First-principles data

CrTeSe4 (P2/m, No. 10) by r2SCAN+rVV10 → Fermi-level density of states 0.27 per eV per atom
Y4AsTe2S (P2/m, No. 10) by r2SCAN+rVV10 → Fermi-level density of states 0.36 per eV per atom
SrNb4Se8 (C2/m, No. 12) by r2SCAN+rVV10 → Fermi-level density of states 0.069 per eV per atom
CdPtSbO6 (P-31c, No. 163) by r2SCAN meta-GGA → Fermi-level density of states 0.41 per eV per atom
Sc5MgGa3 (P63/mcm) by r2SCAN meta-GGA → Fermi-level density of states 0.54 per eV per atom
AlB2-type CaSi2 (P6/mmm) by r2SCAN meta-GGA → Fermi-level density of states 0.51 per eV per atom
Sc5HfP6 (C2/m, No. 12) by r2SCAN meta-GGA → Fermi-level density of states 0.17 per eV per atom
Fe3Co2Ir (Cmmm) by r2SCAN meta-GGA → Fermi-level density of states 0.56 per eV per atom